Computed values

formula & space group & case & theory & remark & result \\
\hline
Mn2CoNi9 & P4/mmm & - & r2SCAN+rVV10 & - & D(E) averaged from about 0.4 eV below to about 0.4 eV above EF 0.725 states/eV per atom; spin polarization P close to the Fermi level -56.46 %; maximum spin magnetic moment on a single atom 3.642 μ_B \\
NbFeCo4 & F-43m & neutral antisite Fe on the Nb sublattice, 24-atom cell & LDA & - & D(E) averaged from about 0.4 eV below to about 0.4 eV above EF 1.362 states/eV per atom; spin polarization P close to the Fermi level -50.69 %; net spin magnetisation per cell 32.18 μ_B; maximum spin magnetic moment on a single atom 2.756 μ_B \\
HfNb5C3N3 & P3m1 & - & r2SCAN+SOC & - & D(E) averaged from about 0.4 eV below to about 0.4 eV above EF 0.309 states/eV per atom \\
TaNb2VN4 & P3m1 & neutral Nb vacancy defect (site 2 of 2), 32-atom cell & PBEsol & - & D(E) averaged from about 0.4 eV below to about 0.4 eV above EF 0.268 states/eV per atom \\
V4ZnGeC2 & P-6m2 & - & HSE06 & - & D(E) averaged from about 0.4 eV below to about 0.4 eV above EF 0.431 states/eV per atom \\
Ag4SnBi & F-43m & - & r2SCAN & - & D(E) averaged from about 0.4 eV below to about 0.4 eV above EF 0.324 states/eV per atom \\
In3Te4 & R-3m & Br substituting for Te (3-fold site), 1 in 16 & LDA & doubtful & D(E) averaged from about 0.4 eV below to about 0.4 eV above EF 0.267 states/eV per atom \\
2H-NbSe2 & - & Al substitutional on Nb, 1 in 8 & GFN1-xTB (tight binding) & doubtful: it relaxed to a cell whose proportions differ from the given one's by over 8% & D(E) averaged from about 0.4 eV below to about 0.4 eV above EF 1.019 states/eV per atom \\
Sn2CdTe3 & Fmmm & - & LDA & - & D(E) averaged from about 0.4 eV below to about 0.4 eV above EF 0.225 states/eV per atom \\
HfPt6Cu & P4/mmm & neutral antisite Pt on the Cu sublattice, 32-atom cell & BEEF-vdW & - & D(E) averaged from about 0.4 eV below to about 0.4 eV above EF 0.819 states/eV per atom \\
Mg5Pd & P31m & neutral antisite Mg on the Pd sublattice, 72-atom cell & HSE06 & - & D(E) averaged from about 0.4 eV below to about 0.4 eV above EF 0.314 states/eV per atom \\
Ir3CuZn4 & I4/mmm & Li substituting for Zn, 6.25% Li & HSE12 & - & D(E) averaged from about 0.4 eV below to about 0.4 eV above EF 0.260 states/eV per atom \\
anti-rutile Ti2N & - & vanadium substitutional on Ti, 25% V & WC & doubtful: the average over energy may be far from the value at the Fermi level itself, and can even change the other way & D(E) averaged from about 0.4 eV below to about 0.4 eV above EF 0.595 states/eV per atom \\
Ta4Nb4AsP7 & Cm & Mo substitutional on Ta (site 2 of 4), 1 in 8 & r2SCAN & - & D(E) averaged from about 0.4 eV below to about 0.4 eV above EF 0.251 states/eV per atom \\
Nb3CrAl2C2 & P3m1 & neutral antisite Al on the Nb sublattice (site 3 of 3), 32-atom cell & MS2 & - & D(E) averaged from about 0.4 eV below to about 0.4 eV above EF 0.431 states/eV per atom \\
Ba2Pd6BAs & C2/m & neutral Pd vacancy defect, 30-atom cell & r2SCAN+SOC & - & D(E) averaged from about 0.4 eV below to about 0.4 eV above EF 0.463 states/eV per atom \\
InCr4CoSe8 & I-4m2 & P substitutional on Se (next to 3 Cr and 1 In), 1 in 16 & HSE06 & - & D(E) averaged from about 0.4 eV below to about 0.4 eV above EF 0.194 states/eV per atom; spin polarization P close to the Fermi level 87.55 %; net spin magnetisation per cell 18.84 μ_B; maximum spin magnetic moment on a single atom 3.220 μ_B \\
IrNi3Si2 & Pmc2_1 & - & r2SCAN+SOC & - & D(E) averaged from about 0.4 eV below to about 0.4 eV above EF 0.297 states/eV per atom \\
YSc3Te8 & C2 & - & r2SCAN & - & D(E) averaged from about 0.4 eV below to about 0.4 eV above EF 0.341 states/eV per atom; mixing energy relative to ScTe2 and YTe2 in the Immm structure 8.156 meV atom⁻¹ \\
Nb2CSe2 & P-3m1 & - & LDA (VWN) & - & D(E) averaged from about 0.4 eV below to about 0.4 eV above EF 0.241 states/eV per atom \\
Zr2Si & I4/mcm & Nb substitutional on Si, 1 in 8 & HISS & - & D(E) averaged from about 0.4 eV below to about 0.4 eV above EF 0.513 states/eV per atom \\
PtNi2Cu3Al6 & Fmm2 & Fe substitutional on Cu (next to 8 Al, 4 Cu and 2 Ni), 1 in 6 & HSE06 & - & D(E) averaged from about 0.4 eV below to about 0.4 eV above EF 0.211 states/eV per atom; spin polarization P close to the Fermi level -7.54 %; net spin magnetisation per cell 2.071 μ_B; maximum spin magnetic moment on a single atom 2.047 μ_B \\
HfTiIr4Zn2 & P4/mmm & Zr substitutional on Ti, 1 in 4 & vdW-DF2 & doubtful: the average over energy may be far from the value at the Fermi level itself, and can even change the other way & D(E) averaged from about 0.4 eV below to about 0.4 eV above EF 0.218 states/eV per atom \\
Mn2GeS4 & Fd-3m & neutral antisite Ge on the Mn sublattice, 28-atom cell & HSE06 & - & D(E) averaged from about 0.4 eV below to about 0.4 eV above EF 0.073 states/eV per atom; spin polarization P close to the Fermi level -2.91 %; net spin magnetisation per cell 34.47 μ_B; maximum spin magnetic moment on a single atom 4.503 μ_B \\
Y2BiTe & R-3m & I substitutional on Te, 1 in 7 & OFR2 & - & D(E) averaged from about 0.4 eV below to about 0.4 eV above EF 0.478 states/eV per atom \\
Mo2NiAl5 & P4/mmm & - & r2SCAN & - & D(E) averaged from about 0.4 eV below to about 0.4 eV above EF 0.635 states/eV per atom \\
γ-TiAl & P4/mmm & In substitutional on Al, 1 in 16 & LDA & - & D(E) averaged from about 0.4 eV below to about 0.4 eV above EF 0.888 states/eV per atom \\
Ni2PTe2 & P63/mmc & Pt substituting for Ni, 1 in 12 & vdW-DF2 & - & D(E) averaged from about 0.4 eV below to about 0.4 eV above EF 0.567 states/eV per atom \\
Ca2HfZrSb4 & P2/m & Se substitutional on Sb (next to 3 Ca, 1 Hf and 2 Zr), 1 in 16 & HSE06 & - & D(E) averaged from about 0.4 eV below to about 0.4 eV above EF 0.190 states/eV per atom \\
CoSi4 & I4/mmm & Ge substitutional on Si, 1 in 20 & r2SCAN+SOC & - & D(E) averaged from about 0.4 eV below to about 0.4 eV above EF 0.253 states/eV per atom \\
HfZrGe2 & R-3m & - & r2SCAN & - & D(E) averaged from about 0.4 eV below to about 0.4 eV above EF 0.222 states/eV per atom \\
La2Rh3PdSn2 & P3m1 & In substitutional on Sn (next to 3 Pd and 3 Rh), 1 in 8 & LAK & - & D(E) averaged from about 0.4 eV below to about 0.4 eV above EF 0.547 states/eV per atom \\